First-principles data

Formula; Symmetry; Method; Volume per atom [Å³ per atom]
monoclinic Au8CuSn2; C2/m, No. 12; r2SCAN; 19
monoclinic NbO8TaY2; C2, No. 5; optB88-vdW; 12